Computed values

According to rev-vdW-DF2, HN(CH3)2/Al3Sc(111) with mixed Al/Sc termination (remark: this method missed its lab check) has a chemisorption or physisorption energy (negative if bound) of -1.15 eV and a formation energy relative to CH4(g), NH3(g) and H2(g) of 0.74 eV.

At the HSE level, interstitial Cl in amorphous InGaZnO4 of low density (4.75 g/cm³) (at a site where it rests at charge -1 as a chloride ion, with Cl bonded to Zn at 2.36 Å, Zn at 2.37 Å, Fermi level at the conduction band minimum, against ½Cl2) (remark: a learned potential made the glass; not checked against measurements; one site in one model) shows a defect formation energy, q = -1 of -1.56 eV.

According to HSE06 on r²SCAN geometries, an O atom (bonded to 2 In and 2 Zn; 2.71 Å from the defect) at interstitial H (charge -1; as H on metal; nearest metals In at 2.0 Å, In at 2.1 Å, Zn at 2.4 Å, Zn at 2.6 Å and Zn at 2.7 Å) in a-InZnO (In:Zn = 1:3) (remark: such values missed their lab check; a learned potential made the glass; usually not the lowest form at this charge) has a C_Q(¹⁷O) of -1.44 MHz.

At the HSE06 on r²SCAN geometries level, an O atom (bonded to 3 Ga at 1.86 to 1.93 Å) in Ga2O3 (amorphous) (quenched, defect-free, sample ID 1) (remark: such values missed their lab check; a learned potential made the glass) shows a C_Q(¹⁷O) of 6.33 MHz.

According to CCSD(T)//PBE0-D3(BJ), the gas-phase reaction GeF → Ge + F has a BDE at 298 K of 497.6 kJ mol⁻¹.

According to ωB97M-V//ωB97X-D3(BJ), the gas-phase insertion SiCl(CH3)3 + SiCl2 → CH3SiCl(CH3)SiCl2CH3 has a transmission coefficient κ (Eckart tunneling, highest TS, 100 °C) of 1.1, a transmission coefficient κ (Eckart tunneling, highest TS, 200 °C) of 1, a transmission coefficient κ (Eckart tunneling, highest TS, 300 °C) of 1 and a transmission coefficient κ (Eckart tunneling, highest TS, 400 °C) of 1.

At the r²SCAN molecular dynamics level, a knocked-on oxygen atom in HfO2 (hafnium(IV) oxide) (baddeleyite-type monoclinic phase with a < b < c and β = 99°, 192-atom cell, T = 0 K, primary knock-on atom bonded to 4 Hf, launched ~3° off [010] and 48° from head-on with a bonded neighbour, aimed to miss the O atom 2.7 Å ahead by 0.4 Å) (remark: may be off, as a trajectory didn't conserve energy well) shows a max. PKA displacement (E_PKA = 24.8 eV) of 2.67 Å.

According to HSE, B2 RuSc [Pm-3m] (cell and coordinates from the r²SCAN meta-GGA) has a ρ₀λ figure of merit in the constant-mean-free-path approximation of 7.26 ×10⁻¹⁶ Ω m².

At the GGA-PBEsol level, the band of the bend of OH bonded to Hf and Si (one mode per cell) at the reacting site before the step O-HfCl3* + N2H4 → O-HfCl2(NHNH2)* + HCl (earlier: HfCl4 binds at O-H and loses Cl as HCl) on α-cristobalite SiO2(101) with 4.9 single silanols per nm² (1.6 nm² cell) (remark: not checked against measurements; rough, from few k-points) shows a per-cell infrared absorption intensity summed over x and y in the surface plane of 120 km/mol.

At the ωB97M-V//PBE0-D3(BJ) level, the gas-phase reaction Cr(PF3)3 → Cr(PF3)2 + PF3 (remark: this method missed its lab check; a ground state's spin is unsure) shows a BDE at 298 K of 90.1 kJ mol⁻¹, a ΔGr at 298 K and 1 bar of 44 kJ mol⁻¹, a ΔGr at 500 K and 1 bar of 9 kJ mol⁻¹ and a ΔGr at 700 K and 1 bar of -25 kJ mol⁻¹.

According to LAK on r²SCAN geometries, Be-doped InAs (F-43m, 2.8×10²⁰ cm⁻³, 1.56% of In sites substituted) (neutral dopants in a periodic supercell, lattice constants fixed at the undoped r2SCAN+rVV10 values, without SOC) (remark: the same calculation in HSE06 missed its lab check) has an energy upshift ΔE of the fundamental absorption edge of 0.243 eV, an optical effective mass of holes m*_opt of 0.491 m₀ and a Drude plasma frequency of 0.883 eV.

According to a collision-limit estimate on ωB97M(2)//PBE0-D3(BJ), the gas-phase reaction GeH3(NCO) → GeH3 + NCO (remark: not checked against measurements) has an upper limit of log10 k∞ (k∞ in s⁻¹) at 200 °C of -28.0, an upper limit of log10 k∞ (k∞ in s⁻¹) at 300 °C of -20.1 and an upper limit of log10 k∞ (k∞ in s⁻¹) at 400 °C of -14.5.

At the harmonic transition-state theory on rev-vdW-DF2 level, CH3C(CH3)NCCH3* → CH3C(CH2)NCCH3* + H* on the Al-terminated θ-CuAl2(001) surface (remark: this method missed its lab check on barriers) shows a log10 kf(200 °C) in s⁻¹ of 3.5, a log10 kf(300 °C) in s⁻¹ of 5.1, a log10 kf(400 °C) in s⁻¹ of 6.2 and a log10(k_rev/s⁻¹) at 300 °C, per site at unit coverages of 5.6.

At the LAK on r²SCAN geometries level, an O atom (bonded to 3 In; 2.93 Å from the defect) at an O vacancy holding one H (charge +1; as H on metal; the missing O was bonded to 3 In and 1 Zn; nearest metals In at 2.1 Å, In at 2.2 Å, Zn at 2.4 Å, In at 2.8 Å and In at 3.4 Å) in amorphous In-Ga-Zn oxide (In:Ga:Zn = 10:1:1) (remark: such values missed their lab check; a learned potential made the glass) shows a C_Q(¹⁷O) of 4.99 MHz.

According to GGA-PBEsol, the Au-rich antiphase boundary on (1 1 1) with displacement vector 1/2[1 0 0] in fluorite AuAl2 (remark: not checked against measurements) has an APB formation energy per unit area, elemental Al as the reservoir of 0.724 J/m^2.

At the transition-state theory on optB88-vdW//r²SCAN+rVV10 level, the reaction HfCl4 → HfCl3* + Cl* (with further changes of bonds) on NiSi(010) (bare, space group Pnma, shortest axis b) (lateral cell area 1.13 nm², under 10 Pa of gas) (remark: r2SCAN+rVV10 missed its lab check on sticking probabilities; includes a rearrangement of the surface; other bonds change too; the product can fall back, so it assumes a further step that takes 1 s; the product is barely a minimum; the slab has a lower form) shows a log10 of net reaction events per site per second at 150 °C, disregarding competing reactions of -3.1, a log10 of net reaction events per site per second at 250 °C, disregarding competing reactions of -2.4, a log10 of net reaction events per site per second at 350 °C, disregarding competing reactions of -3.6 and a log10 of net reaction events per site per second at 450 °C, disregarding competing reactions of -4.9.

According to GGA-PBEsol, Si substituting for Co at the Σ11 (113)[1-10] symmetric tilt grain boundary in fluorite CoSi2 (one antisite atom per 0.94 nm²) (remark: not checked against measurements; the antisite atom relaxes over 1 Å off that site) has a segregation energy at the most stable site, relative to a substitutional site in bulk CoSi2 (negative = favorable segregation) of 0.02 eV.

At the HSE06 + a hydrogenic model with r²SCAN's band mass level, B at an interstitial site (B_i) in InN (indium mononitride) (remark: an unsure finite-size correction; a lower state may be missing; this method missed its lab check) shows an E(3+/2+) - E_VBM of 0.63 eV, an E_CBM - E(3+/2+) of 0.05 eV, an E(2+/+) - E_VBM of 0.66 eV, an E_CBM - E(2+/+) of 0.02 eV, an E(+/0) - E_VBM of 0.68 eV and an E_CBM - E(+/0) of 0.00 eV.

According to rev-vdW-DF2 with HSE06 band edges, W at an interstitial site (W_i) in GaP (gallium monophosphide) (μi = μi(pure element) for every species) (remark: a lower state may be missing; not checked against measurements) has a defect formation energy with EF halfway between the VBM and CBM of 4.87 eV and a q minimizing the formation energy E_f(q) at EF = Eg/2 above the VBM of 0.00 e.

At the transition-state theory on r²SCAN+rVV10 (no better than guessing on published processes) level, the initial uptake of HfCl4 after the inhibitor pyridine (100 Pa; a full layer wherever it stays) on adsorbate-free TiN(100) paired with non-crystalline SiO2 bearing 4.1 OH per square nanometre (precursor pressure of 10 Pa) (remark: this method missed its lab check on sticking probabilities; first steps on ideal surfaces, not a film's selectivity; one patch of a glass that a learned potential made; the slab has a lower form; this approach missed its lab check on selectivity; uptake on TiN(100) is rough) shows a log₁₀(r(TiN(100))/r(SiO2)), T = 150 °C of -17.8.

According to r²SCAN+rVV10, the reaction SiMe3Cl → C3H8ClSi* + H* (by C-H scission; SiMe3Cl = chlorotrimethylsilane) on clean (110) facet of W (simulation cell cross-section 1.13 nm²) (remark: not checked against measurements) has an E(adsorbed products) − E(separated reactants) of -1.80 eV.

At the HSE level, hydrogen interstitial defect in amorphous In-Ga-Zn oxide of metal composition In:Ga:Zn = 3:1:1 (168-atom cell, configuration 4, Fermi energy at the conduction band edge, ½H2 reference) (remark: a learned potential made the glass; not checked against measurements; includes a lasting rearrangement of the glass) shows a formation energy E_f at the most favorable site for OH with two neighboring trapped electrons at charge -1 of 0.71 eV.

According to r²SCAN, the Σ57 (445)[1-10] symmetric tilt grain boundary in CsCl-type IrAl (remark: not checked against measurements) has a GB energy of 1.677 J/m^2 and an area-normalized excess volume of 0.50 Å.

At the r²SCAN level, a substitutional Pd impurity at the Si site (Pd_Si) in zinc-blende SiGe [F-43m] (chemically ordered alloy, total spin moment of 1 μ_B in the +1 charge state and 0 μ_B in the 0 charge state) (remark: the same atoms are lower as another defect; the spin is unsure; such barriers missed their lab check, and real ones can be far lower) shows a nonradiative hole capture barrier in the Marcus approximation, charge state 0 before capture of 0.01 eV.

According to RPBE//rev-vdW-DF2, the reaction MoO(NH)(OH)Cl2* → MoO(NH)Cl2* + OH* on Mo/N-terminated β-Mo2N(001) (remark: this method puts whole depositions too far uphill) has a ΔEr (each adsorbed species calculated separately) of -0.14 eV.

At the r²SCAN level, Nb3PbS6 [P6_3/mcm] (cell and coordinates from the r²SCAN meta-GGA) shows a specific Sharvin conductance, (0001) plane of 0.0496 ×10¹⁵ S/m², a specific Sharvin conductance, (10-10) plane of 0.243 ×10¹⁵ S/m², a specific Sharvin conductance, (11-20) plane of 0.243 ×10¹⁵ S/m² and a specific Sharvin conductance, (10-11) plane of 0.230 ×10¹⁵ S/m².

At the HSE06 (partly with r²SCAN force constants) + T-matrix and Boltzmann transport level, F on O's site in MgO [Fm-3m] (charge +1, no free-carrier scattering, 1e20 defects/cm³) (remark: the same calculation in r2SCAN missed its lab check on dopants that give free carriers; the defect's scattering is probably a little low) shows a lattice thermal conductivity κL at 300 K including only the force-constant perturbation of the defect of 50.2 W/(m·K).

At the r²SCAN+rVV10 level, Ca/Si co-substituted GaN in the layered hexagonal phase, kept flat, with cation-site fractions of 8.33% and 8.33%, respectively (zero external stress, random alloy modelled by one Ga40Ca4Si4N48 SQS) shows a volume per cation site of 22.37 Å3 and a lattice parameter ratio c/a of 1.361.

According to ωB97M-V//r²SCAN+rVV10, H2O adsorbed on GaN(0001), with OH on three in four of the top Ga atoms and H2O on the rest (0.95 intact molecules per nm²) (remark: not checked against measurements; the slab has an unscreened polarization field; the surface is metastable, as it has a lower form; a bond of the surface opens) has an E_slab+ads − E_slab − E_ads,free of -0.63 eV.

According to scalar-relativistic r²SCAN, the Fe–Mo pair (neutral atoms, isolated) (lowest electronic state identified) has an E(next) − E(lowest) for the electron configurations found at R = 1.2 Å of 0.13 eV, an E(next) − E(lowest) for the electron configurations found at R = 1.3 Å of 0.43 eV, an E(next) − E(lowest) for the electron configurations found at R = 1.4 Å of 0.57 eV, an E(next) − E(lowest) for the electron configurations found at R = 1.5 Å of 0.63 eV, an E(next) − E(lowest) for the electron configurations found at R = 1.6 Å of 0.59 eV and an E(next) − E(lowest) for the electron configurations found at R = 1.8 Å of 0.17 eV.

At the DD-PBE0 on HSE06 geometries level, La on Zr's site in HfZrO4 [Pc] (polar orthorhombic phase, Hf and Zr in alternate (001) planes, charge +1, spin 1, about C1 symmetry, nucleus: Zr with 7 O at 2.02 to 2.28 Å, 6.76 Å from the atom with the most spin) (remark: a lower, rearranged state exists; the defect's images may have set the spin's place; the isotropic part is numerically unsure by about 3 MHz; the isotropic part lacks core polarization) shows a ⁹¹Zr Fermi contact term A_iso of 7.43 MHz.

At the PBE0-D3(BJ)//ωB97X-D3(BJ) level, dissociative electron attachment to gas-phase CrO2Cl yielding CrO2⁻ + Cl (remark: not checked against measurements; the double hybrid and the other functionals disagree) shows a thermodynamic threshold energy at 0 K of 1.02 eV.